Computed values

Calculations on the ruthenium interstitial (Ru_i) in wurtzite gallium nitride (charge +1, spin 1/2, about Cs symmetry, nucleus: Ga with 4 N at 1.93 to 1.95 Å, 3.93 Å from the atom with the most spin) with HSE (remark: this charge is never the stable one; the isotropic part lacks core polarization) yield a principal value of A(⁶⁹Ga) closest to zero of 33.6 MHz, a ⁶⁹Ga A-tensor eigenvalue of intermediate magnitude of 34.1 MHz and a largest-magnitude principal value of the ⁶⁹Ga hyperfine tensor of 46.3 MHz.